[r²SCAN with HSE06 band edges] arsenopyrite FeAsS, N atom occupying a S lattice site (remark: further charges may be stable): spectral width of the emission at T = 300 K (h⁺ capture, initial q = -1) = 0.24 eV
[r²SCAN with HSE06 band edges] CaCuSF [No. 129], Mn atom occupying a Cu lattice site: spectral width of the emission at T = 300 K (h⁺ capture, initial q = 0) = 0.43 eV